Computed values

| formula | case | theory | remark | result |
|---|---|---|---|---|
| clean C54-TiSi2(001) | F atom (bonded to B) of intact adsorbed BF3, coverage 0.64 per nm² | r²SCAN+rVV10 | the thin slab distorts; the surface is metastable, as it has a lower form | fluorine–boron bond length 1.35 angstrom; Δz above the uppermost heavy atom of the adsorbate-free surface 3.0 angstrom |
| clean (110)-oriented RuAl surface | F atom (bonded to B, and to Al of the surface) of intact adsorbed BF3, coverage 1.00 per nm² | r²SCAN+rVV10 | - | fluorine–boron bond length 1.44 angstrom; adsorbate–substrate bond distance d(F–Al) 2.10 angstrom; Δz above the uppermost heavy atom of the adsorbate-free surface 2.1 angstrom |